Calculated properties

HSE06 run on beta-silicon nitride, substitutional Pd impurity at the Si site, charge -1, spin 3/2, about Cs symmetry, nucleus: N with 3 Si at 1.72 to 1.73 Å, 4.49 Å from the atom with the most spin (remark: the ground state is unsure) finished: local p-channel spin population (PAW-sphere projection) = 0.016 electrons
r2SCAN+rVV10 run on GaN(0001) surface with hydrogen adatoms, neutral P atom on N's site, H-covered to 0.75 monolayer, 1.05 nm² periodic surface cell (remark: this method missed its lab check) finished: total-energy difference E_2nd layer − E_6th layer = -1.23 eV
PBEsol + dilute-defect thermodynamics run on cobalt disilicide in Fm3̄m, #225, one extra Si atom, occupying a Co site after displacing its Co atom (remark: not checked against measurements) finished: effective E_f of the defect in stoichiometric material at low T = 1.26 eV
rev-vdW-DF2 run on hydroxylated (001)-oriented monoclinic ZrO₂ surface with 7.5 × 10¹⁴ bridging OH/cm², band of the bend of OH bonded to Mo and two Zr (the lower in wavenumber of 2 such; one mode per cell) at the reacting site after the step O-H* + MoO2Cl2 → O-MoO2Cl* + HCl, 1.1 nm² supercell (remark: such values missed their lab check in r2SCAN+rVV10; the product may have lower forms; less sure, as it couples to atoms that were held) finished: harmonic frequency ω = 583 cm⁻¹
r²SCAN run on rutile germanium dioxide, Ge vacancy defect, net spin moment: 1 μB for charge -3, 0 μB for charge -4 (remark: such values missed their lab check) finished: energy released on relaxing charge state -3 from the equilibrium geometry of charge state -4 to its own = 0.49 eV, Huang–Rhys factor in charge state -3, starting from the geometry of charge state -4 = 6.3, effective vibrational quantum ħΩ at charge -3 along the generalized coordinate Q between charge states -3 and -4 = 60 meV, energy released on relaxing charge state -4 from the equilibrium geometry of charge state -3 to its own = 0.52 eV, Huang–Rhys factor in charge state -4, starting from the geometry of charge state -3 = 6.6, effective vibrational quantum ħΩ at charge -4 along the generalized coordinate Q between charge states -3 and -4 = 65 meV
HSE06 on r2SCAN geometries run on In-Ga-O in the amorphous phase (In:Ga at. ratio 3:1), H atom (neighbours In at 1.85 Å (which has 5 O), In at 1.97 Å (4 O); nearest O at 2.83 and 2.89 Å) at an O vacancy holding one H (charge -1; as H on metal; the missing O was bonded to 3 In and 1 Ga; nearest metals In at 2.1 Å, In at 2.2 Å, Ga at 2.5 Å, In at 2.7 Å and In at 3.6 Å) (remark: such values missed their lab check, which had only other elements; a learned potential made the glass; it may ionize in a larger cell; metals trap two of the electrons, and in HSE06 such forms are almost never as stable as charge +1) finished: ²H quadrupole coupling constant C_Q = 0.066 MHz, electric-field-gradient (EFG) asymmetry η = 0.13
harmonic transition-state theory on rev-vdW-DF2 run on reaction Ir(MeCp)(cod)* → Ir(MeCp)* + cod* on Ir(111) precovered with 5.6 NH per nm², 1.61 nm² cell, cod: 1,5-cyclooctadiene (remark: this method missed its lab check on clean surfaces' barriers; the layer has a lower arrangement that the search missed; the search may have missed a lower arrangement of the layer; the path may rise further; only an estimate, as no saddle converged; may be too fast, as any rise to the separated fragments isn't counted) finished: decadic logarithm of the forward rate coefficient in s⁻¹ at 200 °C = -10.1, decadic logarithm of the forward rate coefficient in s⁻¹ at 300 °C = -5.9, decadic logarithm of the forward rate coefficient in s⁻¹ at 400 °C = -2.9, log10(reaction probability per collision from the gas) at 300 °C, site blocking by the layer ignored = -15.0
HSE06 on r2SCAN+rVV10 geometries run on w-Al₀.₇₅Sc₀.₂₅N with 6.25% Hf and 2.08% compensating vacancies on the cation sublattice, (0001) film, ε_xx = ε_yy = +1%, single SQS cell (Al₃₂Sc₁₂Hf₃N₄₈), lowest unconstrained switching pathway found, 48 f.u. switched (remark: not checked against measurements) finished: ferroelectric switching barrier = 40.5 meV per formula unit
TASK on r2SCAN geometries run on 3C-SiC (F-43m) with Be on 3.12% of the C sites (1.5×10²¹ cm⁻³), periodic array of neutral dopants, at the undoped r2SCAN lattice, site symmetry -42m, no spin-orbit coupling (remark: not checked against measurements; another form is close in energy, and other methods may prefer it; the valence band edge is ill-defined) finished: computed average energy above E_V of the second-lowest majority-spin defect band in the gap = 0.64 eV, computed onset of the second-lowest majority-spin impurity band in the band gap above the VBM = 0.49 eV, computed second-lowest majority-spin in-gap impurity band, top above E_VBM = 0.83 eV, occupation of the second-lowest majority-spin in-gap impurity band = 100 %, Be projection of the second majority-spin impurity band up from the bottom of the gap = 23 %, weight of the second-lowest majority-spin in-gap impurity band on the atoms neighboring Be = 24 %
PBEsol on HSE06 geometries run on disilicon dinitride oxide in Cmc2₁, #36, substitutional Co impurity at the Si site, charge -1, spin 2, about C1 symmetry, nucleus: Si with 1 O at 1.63 Å and 3 N at 1.68 to 1.74 Å, 3.06 Å from the atom with the most spin finished: net spin within the atom's Voronoi cell = 0.017 electrons
r2SCAN+rVV10 run on amorphous TiSi2O6, reaction Si-O + NH3 → Si-NH2 + H-O of one molecule with one Si-O bond, at the bond with the lowest transition state found (remark: barely checked against measurements; a learned potential made the glass; probably about 0.2 eV too low, to judge by coupled cluster on molecules; the search is unsure in glasses with a metal; includes the molecule's move from another atom, where it may react more easily) finished: energy barrier relative to the most stable pre-reaction complex at the bond = 1.03 eV
HISS run on O_i near the a-HfO₂/a-In₂O₃ interface, d = 2.9 Å into a-In₂O₃ (interface 2), coordination 1 Hf + 2 In for charge +1 and 4 In for charge -2 (remark: one site in one model; the defect moves or rebonds away from this site; a charge may be bound only by the small cell; its depth differs with its charge; the same calculation in HSE06 missed its lab check) finished: effective electron correlation energy, U_eff, of the defect in charge state 0 = 1.89 eV
HSE06 band edges on the r2SCAN+rVV10 line-up run on w-Al₀.₆₇Sc₀.₃₃N(0001) capacitor (Pt(111) electrodes, shorted, V = 0), 8 cation planes thick, ordered alloy with zigzag chains of the rarer cation, fcc Pt strained to fit the film, abrupt single-domain model, with 1 N removed and 1 O added for each outermost cation at its top interface, polarized toward the top interface (remark: this method missed its lab check; a band edge is near the Fermi level in r2SCAN+rVV10, so carriers may spill into the film) finished: electron injection barrier at the electrode from which the polarization points away = 1.91 eV, φ_Bn at the interface where P points from the film into the electrode = 0.22 eV, hole injection barrier at the electrode from which the polarization points away = 1.84 eV, p-type Schottky barrier with polarisation pointing towards the interface = 3.52 eV
r2SCAN+rVV10 run on a free-standing (100) film of 8 cation layers cut from tetragonal (P42/nmc) Hf0.5Zr0.5O2, indexed on a 3.6 × 3.6 × 5.2 Å cell, Hf and Zr in alternate planes, with 3 × (O added as a peroxide) on each face per 37 Å² cell (remark: not checked against measurements; it may have no barrier to the lower form; only metastable) finished: mean bond length of peroxide O bound to 3 cations (at the face with the higher vacuum level) = 2.20 Å, mean Bader charge of peroxide O bound to 3 cations (at the face with the higher vacuum level) = -0.80 e
r2SCAN+rVV10 run on NbOI₂-type monolayer NbOFCl oriented with F above and Cl below, antipolar form, alternate rows of cells reversed, at the polar phase's lattice (remark: not checked against measurements) finished: energy referenced to the polar configuration = -2.5 meV per 8-atom cell
LAK on r2SCAN geometries run on amorphous In-Ga-Zn oxide (In:Ga:Zn = 3:2:1), 24 Ga atoms, defect-free, quenched sample 7 (remark: such values missed their lab check; a learned potential made the glass) finished: overall mean magnitude of the ⁷¹Ga NMR quadrupolar coupling C_Q = 16.0 MHz, average magnitude of C_Q(⁷¹Ga) for the 14 Ga atoms bonded to 4 O = 16.6 MHz, average magnitude of C_Q(⁷¹Ga) for the 10 Ga atoms bonded to 5 O = 15.3 MHz
TASK run on interstitial O near the HfO₂/Ge(001) interface, 1.1 Å into the Ge from interface 1, the upper (001) face of Ge against HfO2, bonded to 2 Ge at charge +2, bonded to 1 Ge + 1 Hf at charge -2 (remark: one site in one model; shallow levels aren't counted; includes a wider rearrangement of the stack) finished: preferred charge state for a Fermi level at the Ge valence-band edge = 2 e, charge state of lowest formation energy at the Ge conduction band minimum = 0.00 e
HISS run on zincblende gallium phosphide, substitutional Ag impurity at the Ga site, net spin moment: 3 μB for charge +1, 2 μB for charge 0 (remark: the spin is unsure; such values missed their lab check) finished: free-to-bound emission linewidth at 0 K (electron capture in charge state +1) = 0.15 eV
HSE06 run on wurtzite zinc oxide in P6₃mc, #186, pair made of a substitutional Na impurity at the Zn site and a substitutional S impurity at the O site, ground-state configuration in each charge state (remark: not checked against measurements) finished: formation energy relative to the unstrained crystal at -1.5% hydrostatic volume strain, charge +3, Fermi energy at the valence band edge = 372 meV, formation energy relative to the unstrained crystal at +1.5% hydrostatic volume strain, charge +3, Fermi energy at the valence band edge = -380 meV, strain-induced shift in formation energy under -2% in-plane biaxial strain on (001), q = +3, E_F = E_VBM = 371 meV, strain-induced shift in formation energy under +2% in-plane biaxial strain on (001), q = +3, E_F = E_VBM = -484 meV, strain-induced shift in formation energy for the lowest-energy defect orientation, uniaxial stress along [100], -1% strain, q = +3, E_F = E_VBM = 84 meV, strain-induced shift in formation energy for the lowest-energy defect orientation, uniaxial stress along [100], +1% strain, q = +3, E_F = E_VBM = -24 meV
ωB97X-D3(BJ) run on the gas-phase oxidative addition Ru(CH2CHCHCH2)(CO)2 + CH4 → RuH(CH2CHCHCH2)(CH3)(CO)2 finished: TS entropy at 298 K and 1 bar relative to separated reactants (singlet pathway, step 2 of 2) = -143.9 J/(mol K), ZPE contribution to ΔH‡ referenced to infinitely separated reactants (singlet channel, step 2 of 2) = -0.3 kJ mol⁻¹
DD-PBE0 on HSE06 geometries run on diamond (carbon), pair made of a substitutional Si impurity and a native C interstitial, charge +1, spin 1/2, about Cs symmetry, nucleus: C with 3 C at 1.30 to 1.44 Å, part of the defect and with the most spin finished: ¹³C Fermi contact term a = 141 MHz, anisotropic ¹³C HFC A_aniso (A∥ = A_iso + 2A_aniso) = 68.2 MHz, net spin within the atom's Voronoi cell = 0.578 electrons
HSE06 run on oxygen vacancy near the interface of silicon (111) with SiO₂, a-SiO₂ side, 2.2 Å from interface 2, site with 2 Si nearest neighbors (remark: one site in one model; a metastable level; the carrier is trapped on other atoms nearby; its rebonding leaves an atom further out short of a bond; this method missed its lab check) finished: optical (vertical) transition level ε_opt(+1→+2) above the valence band edge of Si = -0.09 eV, E_rel (q: +1 → +2, after the vertical transition) = 0.25 eV, ΔQ = (Σ m_i ΔR_i²)^½ between charge states +2 and +1 = 2.8 amu^½ Å
PBEsol run on a-SiO₂ surface at a coverage of 4.1 OH/nm², band of the O-H stretch of hydrogen-bonded OH bonded to Si (one mode per cell) at the reacting site after the step O-H* + O-Si(nPr)Cl2* → (O)2Si(nPr)Cl* + HCl (earlier: Si(nPr)Cl3 binds at O-H and loses Cl as HCl), 1.5 nm² supercell (remark: such values missed their lab check in r2SCAN+rVV10; one small patch, and a learned potential made the glass; the product may have lower forms) finished: harmonic frequency ω = 3434 cm⁻¹
RPBE//rev-vdW-DF2 run on the reaction AlH3(N(CH3)3)* → AlH3* + N(CH3)3* on Ru(0001) precovered with 9.8 O per nm², 1.02 nm² cell (remark: it may split as it lands; the barrier may be too high, as the path starts above the reactants' lowest state) finished: activation energy (E_a) relative to the adsorbed reactant state = 1.63 eV
LC-ωPBE-D3(BJ)/SMD//B3LYP-D4 run on rupture of the Si–Ge linkage of Si(GeH₃)(OH)₂-GeH₃ (a molecular model of SiGe) on attack by HF together with HCl in water, 1 M pre-complexed etchant, +3 explicit H2O, associative route (remark: this method missed its lab check; in ωB97M-V/SMD it lies below a neighboring minimum, so is no barrier from that side) finished: ΔG(TS2, 2 H transfers) vs. separated reactants at 25 °C = 60.4 kJ mol⁻¹, free energy of TS4 (2 hydrogen transfers) relative to the isolated reactants at 25 °C = 74.3 kJ mol⁻¹
HSE06 on r2SCAN+rVV10 geometries run on ZrO₂:La (Pca2₁, 6.25% cation-site substitution, 1.56% of O sites vacant for charge balance), (111) film, -1% biaxial strain, Zr₃₀La₂O₆₃ SQS cell, homogeneous polarization switching via the tetragonal phase (remark: not checked against measurements) finished: ferroelectric switching barrier = 45.6 meV per formula unit
r²SCAN run on missing O atom with H added, near the boundary of amorphous Al₂O₃ on amorphous InGaZnO₄, z = 2.0 Å into amorphous Al₂O₃, with z = 0 at interface 1 (remark: one site in one model; the defect moves or rebonds away from this site; a lower structure may be missing; the passivant doesn't stay bonded at the defect; includes a wider rearrangement of the stack; its depth differs with its charge; not checked against measurements) finished: E_b (positive if bound) vs. interstitial H 5.2 Å into amorphous Al₂O₃, E_F at the valence band maximum of amorphous InGaZnO₄ = 0.36 eV, E_b (positive if bound) vs. interstitial H 5.2 Å into amorphous Al₂O₃, E_F at the conduction band minimum of amorphous InGaZnO₄ = 0.36 eV
rev-vdW-DF2 run on CHF₃ adsorbed on the bare (110) facet of Ta, undissociated, 0.81 molecules/nm² (remark: the same calculation in r2SCAN+rVV10 missed its lab check; the program warned about an electronic state) finished: adsorption energy (negative if bound) = -0.15 eV
r2SCAN on r2SCAN+rVV10 geometries run on Si(100)-(2×1), with one H on each dimer atom, reacted NO (inserted into a surface Si-Si bond), coverage 0.85 per nm² (remark: other products may be lower) finished: ΔVL on adsorption with respect to the adsorbate-free substrate = 0.36 eV
PBEsol on HSE06 geometries run on amorphous InGaZnO₄ capped with amorphous SiO₂ (model no. 2), O vacancy with added N (charge +1; 1.6 Å into the amorphous SiO2 from the interface; nearest its centre are N at 0.0 Å, O at 1.5 Å and Si at 1.7 Å) in a stack (remark: atoms' shifts narrowly missed their lab check; one small model of the interface) finished: initial-state O 1s XPS shift produced by the defect at a single atomic site 3.3 Å from its center = 0.33 eV, initial-state O 1s XPS shift produced by the defect at a single atomic site 3.6 Å from its center = 0.80 eV, change in O 1s binding energy on introducing the defect (initial-state model, single atom, lower in value of 2 kinds of site 3.7 Å from the defect centre) = 0.41 eV, defect-induced O 1s XPS binding energy shift in the initial-state approximation for the one atom of the higher-valued of 2 types located 3.7 Å from the center of the defect = 0.83 eV
optB88-vdW//rev-vdW-DF2 run on MoBr4 adsorbed on Si-terminated tetragonal MoSi2(112) precovered with 6.5 CH3 per nm², 1.24 nm² cell (remark: the layer has a lower arrangement that the search missed; may include a further rebuilding of the surface; a rough estimate, and no saddle; the path's top lies elsewhere) finished: adlayer penetration energy, referenced to the gas-phase molecule = 0.33 eV
rev-vdW-DF2 run on the reaction SiF3CH3* → SiF2CH3* + F* on Si-terminated Mo5Si3(110) finished: Si-F separation at the saddle point for the dissociating bond = 1.81 Å, magnitude of the imaginary frequency at the transition state in the rigid-slab approximation = 61 cm⁻¹, transition-state net Bader charge of the adsorbate = -0.35 e, zero-point energy correction to the forward activation energy = -0.03 eV